First-principles data

BiSbSTe2 [R3m] was studied in PBE+D3(BJ), where its lattice constant a equals 4.197 Å, its lattice constant c equals 28.93 Å, its density equals 6.978 g/cm³, its mean distance to the nearest neighbour equals 2.927 Å and its mean spacing of the layers equals 9.642 Å.
Within r2SCAN meta-GGA, the (110) surface of TaTe4 [P4/mcc] (9.2 Å film) is found to have a surface energy of 0.2 J/m².
Zr2Pt2SiGe3 [Pmm2] was studied in MACE-MPA-0 (machine-learned potential), where its elastic Debye temperature equals 301.1 K.
Within PBEsol+D3, a substitutional mercury impurity at the aluminum site in AlCsO2 [Fd-3m] (substituted fraction x = 1/8) (remark: doubtful: a missing or small moment may come from starting with too little spin, or none) is found to have a net spin moment of the cell of 0.000 μB and a largest spin moment on one atom of 0.000 μB.
Within DFT (PBE), the (100) surface of Al2Mg [Cmcm] (8.3 Å thick film) is found to have a surface energy of 0.8 J/m².
A substitutional fluorine impurity at the oxygen site (site 2 of 3) in theta-Al2O3 (8.33% F doping) was studied in DFT (PBEsol), where its lattice constant a equals 12.18 Å, its lattice constant b equals 2.884 Å, its lattice constant c equals 5.690 Å, its mean distance from the doped site to its 3 nearest neighbours equals 1.947 Å and its change in volume per atom equals 2.684 %.
A neutral Au vacancy in AuCuAl4 [Cccm] (36-atom cell, from the pure elements) was studied in DFT (PBEsol), where its formation energy equals 1.6 eV.
Within PBE+D3(BJ), a 2D sheet of GaInO2 [P3m1] (2-layer slab) is found to have a mean distance to the nearest neighbour of 1.984 Å, a height between the outermost atoms of 11.15 Å and a mean spacing of the layers of 7.299 Å.
Within r2SCAN+D4, a neutral sulfur-on-bismuth antisite (next to 3 S) in Bi3Te2S [P-3m1] (36-atom supercell) (remark: doubtful) is found to have a net spin moment of the cell of 0.333 μB and a largest spin moment on one atom of 0.028 μB.
Within PET-OMAD-S (machine-learned potential), K2HCl [R-3m] is found to have a shear modulus (Hill average) of 9.69 GPa, a Young's modulus (Hill average) of 24.05 GPa, an elastic constant C11 of 26.42 GPa, an elastic constant C12 of 8.80 GPa, an elastic constant C13 of 10.32 GPa and an elastic constant C33 of 27.54 GPa.
Within DFT (PBE), WTiO5 [Pmn21] (remark: without LO-TO splitting) is found to have a highest zone-center phonon of 956 cm⁻¹.
A neutral vacant niobium site in Co6NbTa [P4/mmm] (32-atom supercell) was studied in DFT (PBE), where its mean outward shift of the defect site's first shell of neighbours equals -0.099 Å and its largest shift of a host atom equals 0.113 Å.
The (110) surface of GeSe2 [I-42d] (8.6 Å thick film) was studied in DFT (PBE), where its mean distance to the nearest neighbour equals 2.318 Å, its distance between the film's outermost nuclei equals 8.742 Å and its shortest distance between two atoms equals 2.178 Å.
The (11-20) surface of ZnMgO2 [R3m] (8.2 Å thick film) was studied in DFT (PBE), where its surface energy equals 1.1 J/m².
Within Stillinger-Weber (force field), ZnHgS2 [P3m1] is found to have a volume of 22 Å³ per atom.
Within AM05, a substitutional tin impurity at the manganese site in AlMnO3 [P-1] (substituted fraction x = 1/6) is found to have a theoretical gap between filled and empty levels of 0.042 eV.